First-principles data

rhombohedral ordered Mg0.6Hg0.4Se0.2Te0.8 (R3m, #160), (0001) biaxial strain, ε = +2%; DFT-r2SCAN; V/N 33.7 Å³ per atom
hexagonal WTeO6 (P6/mmm, #191), (11-20) biaxial strain, ε = +2.4%; DFT-PBEsol; V/N 15.4 Å³ per atom